bulk GaN (P63mc) in which bismuth occupies 2.78% of the nitrogen positions (impurity density 1.2×10²¹ cm⁻³) (neutral dopants in a periodic supercell, undoped r2SCAN lattice parameters, without SOC) was studied in r2SCAN meta-GGA (remark: not checked against measurements), where its calculated mean energy of the Bi p level in the gap (above the valence band edge) equals 1.06 eV, its calculated bottom of the Bi p level in the gap (above the valence band edge) equals 0.64 eV, its calculated top of the Bi p level in the gap (above the valence band edge) equals 1.55 eV, its filling of the Bi p level in the gap equals 100 % and its share on Bi of the Bi p level in the gap equals 33 %. Within r2SCAN meta-GGA, near-interfacial O_i defect in an a-HfO2/a-InGa3Zn2O8 stack (located 1.0 Å from interface 2 within a-InGa3Zn2O8, at q = +2 bonded to 1 Hf + 1 In + 2 O, at q = -2 bonded to 2 Hf + 1 In) (remark: one site in one model; the glass itself may hold the carrier; the same calculation in HSE06 missed its lab check) is found to have a transition level above valence band of amorphous InGa3Zn2O8 (+1/0) of 0.19 eV. A Li–N defect pair (LiGa–NO) in β-gallia (charge +3, at a 4-fold site of Ga and a 3-fold site of O, C1 symmetry, local vibrational mode: the 2nd highest of 3, mainly a stretch of O-N) was studied in r2SCAN meta-GGA (remark: its lab check passed, but had no case like this), where its isotope shift of the harmonic wavenumber (¹⁵N in place of ¹⁴N at the defect's N) equals -26.2 cm-1 and its isotope shift of the harmonic wavenumber (¹⁸O in place of ¹⁶O at an O 1.26 Å from the defect's N) equals -26.3 cm-1. Within LAK on r2SCAN geometries, a Zn atom (bonded to 5 O at 1.96 to 2.19 Å) in amorphous Ga-Zn oxide (Ga:Zn = 1:2) (defect-free, quenched sample 3) (remark: such values missed their lab check; a learned potential made the glass) is found to have a quadrupole coupling C_Q of ⁶⁷Zn of 12.3 MHz. Within r2SCAN molecular dynamics, the recoil ejection of SiCl from the surface of Si0.5Ge0.5(100)-(2×1):H, one H per dimer atom, with an Cl areal density of 4.9 nm⁻² replacing H (SiCl with 3 Si-Ge bonds to the surface given 7.965 eV of translational energy straight out along the normal, its Si starting 2.03 Å under the highest atom, single run in a 1.22 nm² cell at 0 K) is found to have a rise of the SiCl (at 120.3 fs) of 3.52 Å, a rise of the SiCl (at 148.9 fs) of 4.02 Å and a rise of the SiCl (at 181.9 fs) of 4.52 Å. transition state 2 along the aqueous HCl pathway cleaving Zr-O in Zr(OH)3-OSi(OH)3, a cluster representing a silicate of Zr (3 further explicit waters, etchant at 1 mol/L, its parts already together, a path on which the metal first binds the new group; at this point: 2 H transfers) was studied in B3LYP-D4/C-PCM, where its Zr-O distance (bond to the leaving group) equals 2.251 Å and its magnitude of the imaginary frequency equals 615 cm-1. A N–Sc defect pair (NO–ScZr) in baddeleyite (zirconium oxide) (charge +1, at a 3-fold site of O, C1 symmetry, atom: the defect's N, with 1 O, 1 Sc and 1 Zr as neighbours) was studied in r2SCAN meta-GGA, where its single-atom (Einstein) wavenumber (stiffest axis, with all other atoms held) equals 759 cm-1, its single-atom (Einstein) wavenumber (middle axis, with all other atoms held) equals 536 cm-1 and its single-atom (Einstein) wavenumber (softest axis, with all other atoms held) equals 313 cm-1. the reaction Ru(EtCp)(dmpd)* → Ru(CH3C(CH2)CHC(CH2)CH2)(EtCp)* + H* on Ru(10-15) precovered with 11.8 H per nm² (1.69 nm² cell, dmpd: 2,4-dimethylpentadienyl) was studied in rev-vdW-DF2 (remark: this method missed its lab check on clean surfaces' barriers), where its activation barrier from the adsorbed reactant equals 0.72 eV and its energy of the transition state relative to the gas-phase reactant equals -2.08 eV. A Si–vacancy defect pair (SiIn–VIn) in cubic indium(III) phosphide in F-43m (charge -1, C1 symmetry, local vibrational mode: the 2nd highest of 7) was studied in PBEsol at r2SCAN's lattice, where its harmonic wavenumber (64-site cell, one k-point) equals 389 cm-1. An O–H defect pair (O_N–H_i) in wurtzite gallium(III) nitride in P63mc (spin-polarized, total moment 1 μB at charge state +1 and 0 μB at charge state 0, not the lowest-energy structure but a metastable one at charge state +1) was studied in DD-r2SCAN (remark: one charge is never the lowest (negative U); the pair isn't bound at some charges; such values missed their lab check), where its relaxation energy (charge +1, from the geometry of charge 0) equals 0.95 eV, its Huang Rhys factor (charge +1, from the geometry of charge 0) equals 23, its effective phonon energy (charge +1, along the +1/0 configuration coordinate) equals 38 meV, its relaxation energy (charge 0, from the geometry of charge +1) equals 1.31 eV, its Huang Rhys factor (charge 0, from the geometry of charge +1) equals 26 and its effective phonon energy (charge 0, along the +1/0 configuration coordinate) equals 47 meV. Within PBEsol ΔSCF on r2SCAN+rVV10 geometries, an N atom (bonded to 2 C and Zr, and to Si of the surface; one of 3 alike) of intact adsorbed Zr(NEtMe)4 on clean β-Si3N4(0001) surface (0.67 nm⁻² coverage) (remark: its lab check passed, but had no case like this; the surface is metastable, as it has a lower form; partly dissociated, with a bond stretched by over 18%) is found to have a core-level N 1s binding energy (from the vacuum level of the adsorbate-free surface, calibrated to one measured line) of 404.65 eV and a core-level N 1s binding-energy shift (relative to the substrate's own line) of 1.84 eV. The O atom (of those within 4 Å) whose 1s level changes most at an O vacancy (charge +2) in indium zinc oxide (amorphous, 1 In per 2 Zn) was studied in LAK with a full core hole on r2SCAN geometries (remark: such values missed their lab check; a learned potential made the glass; some sites aren't minima in HSE06; some sites include a lasting rearrangement of the glass), where its shift of the onset of the O K-edge absorption (relative to the same atom without the defect, highest of 31 sites) equals 0.34 eV, its scatter (1σ) of the shift of the onset of the O K-edge absorption (over 31 sites) equals 0.37 eV, its shift of the onset of the O K-edge absorption (relative to the same atom without the defect, mean over the 3 sites where it's bonded to 2 In and 1 Zn) equals -0.34 eV, its shift of the onset of the O K-edge absorption (relative to the same atom without the defect, mean over the 8 sites where it's bonded to 2 In and 2 Zn) equals -0.15 eV, its shift of the onset of the O K-edge absorption (relative to the same atom without the defect, mean over the 10 sites where it's bonded to 1 In and 3 Zn) equals -0.11 eV and its shift of the onset of the O K-edge absorption (relative to the same atom without the defect, mean over the 5 sites where it's bonded to 4 Zn) equals -0.42 eV. Within PBE0-D3(BJ)//ωB97X-D3(BJ), a ligand-exchange intermediate for Hf(CH3O)2(CH3)2(g) + Al(CH3)3(g) → Hf(CH3O)(CH3)3(g) + Al(CH3O)(CH3)2(g) (singlet, with both the reactant and the product bonds) (remark: not checked against measurements) is found to have an enthalpy at 298 K relative to the separated reactants of -104.7 kJ/mol. A Zn atom (bonded to 3 O; to 4 O without the defect; 1.68 Å from the defect) at an O vacancy (charge 0; the missing O was bonded to 1 In, 1 Ga and 1 Zn; nearest metals Ga at 1.7 Å, Zn at 1.7 Å, In at 2.2 Å, In at 3.0 Å and Zn at 3.3 Å) in amorphous InGaZnO_x (In/Ga/Zn molar ratio 2/1/3) was studied in LAK on r2SCAN geometries (remark: such values missed their lab check; a learned potential made the glass), where its quadrupole coupling C_Q of ⁶⁷Zn equals -10.6 MHz. Within r2SCAN+rVV10, ferroelectric t-PbTiO3(001) (P4mm) between (001)-oriented gold plates with no voltage across them (16 cation planes thick, ending in TiO2 below and PbO above, fcc Au strained to fit the film, abrupt single-domain model, polarized toward the top interface, at the interface that the polarization points toward) (remark: not checked against measurements; the electrode is strained by up to 5.7%) is found to have a distance from the film's outermost cations to the electrode's first plane of 2.75 Å, a buckling of the electrode's first plane of 0.08 Å, a Bader charge of the nearer half of the electrode of -1.88 e/nm², a mean Bader charge of the film's outermost O of -1.17 e and a greatest height of the film's O beyond its outermost cations of -0.40 Å. Within r2SCAN + T-matrix and Boltzmann transport, a substitutional Sr dopant (SrSi) in diamond cubic elemental silicon (q = +1, spin 1/2, with off-center relaxation of Sr, phonon-electron scattering omitted) (remark: this method missed its lab check on dopants that give free carriers; leaves out scattering by the defect's spin or reorientation; rough, as its spin state depends on the k-points; rough, as an atom is too loosely held to be harmonic) is found to have a lattice thermal conductivity at 300 K (1e17 defects/cm³) of 163 W/(m K), a lattice thermal conductivity at 300 K (1e18 defects/cm³) of 154 W/(m K), a lattice thermal conductivity at 300 K (1e19 defects/cm³) of 114 W/(m K) and a lattice thermal conductivity at 300 K (1e20 defects/cm³) of 45.3 W/(m K). Within transition-state theory with Eckart tunneling on PBE0-D3(BJ)//ωB97X-D3(BJ), the homogeneous gas reaction in which IrCl3 oxidatively adds HI to afford IrHCl3I (remark: the same calculation in ωB97M-V missed its lab check on rates; overstated, as the saddle lies below the reactants; may be far slower at low pressure; strong spin-orbit coupling is left out) is found to have a log10 of the rate constant in cm³ molecule⁻¹ s⁻¹ (100 °C, high-pressure limit) of -9.6, a log10 of the rate constant in cm³ molecule⁻¹ s⁻¹ (200 °C, high-pressure limit) of -9.6, a log10 of the rate constant in cm³ molecule⁻¹ s⁻¹ (300 °C, high-pressure limit) of -9.8 and a log10 of the rate constant in cm³ molecule⁻¹ s⁻¹ (400 °C, high-pressure limit) of -10.0. Within LAK on r2SCAN geometries, an O atom (bonded to 1 In and 3 Zn; 2.86 Å from the defect) at an O vacancy (charge +2; the missing O was bonded to 4 In; nearest metals In at 2.6 Å, In at 2.7 Å, In at 2.7 Å, In at 2.8 Å and Zn at 3.4 Å) in indium zinc oxide (amorphous, 1 In per 1 Zn) (remark: such values missed their lab check; a learned potential made the glass; includes a lasting rearrangement of the glass) is found to have a quadrupole coupling C_Q of ¹⁷O of -3.93 MHz. Gd on the Hf site (GdHf) in hafnium zirconate in P21 (alloy with an ordered atomic arrangement) was studied in HSE06 hybrid DFT (remark: not checked against measurements), where its highest stable charge equals 1 e and its lowest stable charge equals -1 e. the reaction 19/13 ZrAl3(s) + ZrCpCl3(g) → 11/13 Al4C3(s) + AlCl3(s) + 32/13 ZrC(s) + 5/2 H2(g) was studied in rev-vdW-DF2 (remark: this method missed its lab check, putting depositions too far uphill), where its electronic reaction energy equals -2.57 eV, its reaction free energy with each gas at 1 bar (200 °C) equals -3.41 eV, its reaction free energy with each gas at 1 bar (300 °C) equals -3.46 eV and its reaction free energy with each gas at 1 bar (400 °C) equals -3.52 eV. An ordered monolayer of the amine C4H11N (R-NH2 → RNH2*, R = butyl) on bare β-Mo2N(001) (3.69 molecules per square nanometre, with 2 in the computational cell) was studied in optB88-vdW on rev-vdW-DF2 geometries (remark: this kind of calculation missed its lab check; r2SCAN+rVV10's magnetism here may be an artefact; such changes were mostly too negative; noisy by about 0.05 eV), where its change in work function on coating equals -2.09 eV. Within r2SCAN meta-GGA, Zr at the coincidence interface of Cu(111) with C-terminated 3C-SiC(-1-1-1) (one solute atom per 0.72 nm², matched at 13:9 surface cells, rotated by 13.9°, SiC strained by -1.4% and -1.4%) (remark: not checked against measurements; an idealized interface, with no sites tried inside the SiC) is found to have a segregation energy from a substitutional site in bulk Cu (negative if bound) (most stable site) of -2.07 eV. Within r2SCAN with HSE06 band edges, Sc on the B site (ScB) in c-boron monophosphide (under the most favourable growth conditions for the dopant, Δμ_Sc = -3.39 eV and Δμ_B = -0.96 eV relative to the elemental phases) (remark: not converged with the cell's size; not checked against measurements) is found to have a formation energy with Fermi level at valence band top (charge +2) of 5.41 eV, a formation energy with Fermi level at valence band top (charge +1) of 5.73 eV, a formation energy with Fermi level at valence band top (charge 0) of 6.33 eV, a formation energy with Fermi level at valence band top (charge -1) of 8.86 eV and a formation energy with Fermi level in mid gap of 6.33 eV. Within r2SCAN meta-GGA, an O atom (bonded to 1 In, 1 Ga and 2 Zn; 3.78 Å from the defect) at an O vacancy (charge +2; the missing O was bonded to 1 In and 1 Ga; nearest metals In at 2.3 Å, Zn at 2.9 Å, Ga at 3.1 Å, In at 3.2 Å and In at 3.3 Å) in amorphous InGaZnO4 (cooled at 3 K/ps) (remark: not checked against measurements; a learned potential made the glass; includes a lasting rearrangement of the glass; without the cell's charged background, about 0.2 eV higher per unit of positive charge; with the core hole its sign may differ) is found to have an initial-state O 1s binding-energy shift (relative to its element's mean in the defect-free film) of -0.27 eV and an initial-state O 1s binding-energy shift (relative to the same atom without the defect) of -0.14 eV.